{"formula": "In₂IrO₆", "sg": "P4₂/mnm", "case": "(001) face, 9.8 Å film", "xc": "DFT (r2SCAN)", "electron work function [eV]": 4.7}
{"formula": "AuPd₅", "sg": "C2/m", "case": "(100) face, 11.3 Å film", "xc": "HSE12", "electron work function [eV]": 5.4}
{"formula": "MoSc₂Si₂", "sg": "P4/mbm", "case": "(100) face, 13.3 Å film", "xc": "r2SCAN+SOC", "electron work function [eV]": 3.7}
{"formula": "Ru₆TaTi₅", "sg": "Immm", "case": "(001) face, 6.5 Å film", "xc": "r2SCAN+SOC", "electron work function [eV]": 4.6}
{"formula": "Co2Ni2GeSi3", "sg": "Fmm2", "case": "(110) surface, 4.4 Å film", "xc": "hybrid DFT (HSE06)", "remark": "doubtful", "electron work function [eV]": 4.7}
{"formula": "CuLi₄NCl₂", "sg": "Immm", "case": "(100) face, 9.0 Å film", "xc": "WC", "electron work function [eV]": 3.2}
{"formula": "Pd6Ga8Al", "sg": "R-3", "case": "(10-11) surface, 11.7 Å film", "xc": "hybrid DFT (HSE06)", "electron work function [eV]": 4.3}
{"formula": "bcc Ta", "case": "(311) face, 6.4 Å film", "xc": "DFT (PBEsol)", "electron work function [eV]": 4.0, "measured": "Ta (bcc, Im-3m): work function 4.15 eV (polycrystal)"}
{"formula": "NiTaTe₂", "sg": "Pmna", "case": "sheet, 2 layers", "xc": "HSE06+D3(BJ)", "electron work function [eV]": 4.4}
{"formula": "Mn4GeS8", "sg": "F-43m", "case": "(001) surface, 4.6 Å film", "xc": "r2SCAN+rVV10", "electron work function [eV]": 5.4}
{"formula": "HfPd4Au4", "sg": "I4/mmm", "case": "(001) surface, 3.9 Å film", "xc": "DFT (PBEsol)", "electron work function [eV]": 5.0}
{"formula": "ordered Ta₀.₆Nb₀.₄W", "sg": "P2/m", "case": "(110) face, 9.5 Å film", "xc": "vdW-DF-C09", "electron work function [eV]": 3.6}